DFT results

Ga₆TeSSe [Cm] was studied in PET-OMat-S (machine-learned potential), where its bulk modulus equals 26 GPa.